a-SiO2 with OH coverage of 4.1 nm⁻², O atom (in C2F3O2; bonded to C, and to Si of the surface) of the adsorbed product of the step OH* + CF3COOH → O2CCF3* + H2O, coverage = 0.69/nm2 by PBEsol ΔSCF on r2SCAN+rVV10 geometries (remark: its lab check passed, but had no case like this; one small patch, and a learned potential made the glass; the surface is metastable, as it has a lower form; the product may have lower forms) => O 1s XPS peak position on a binding-energy scale zeroed at the adsorbate-free surface's vacuum level and calibrated with one measured line 539.75 eV, O 1s chemical shift referenced to the substrate's own O 1s line 1.59 eV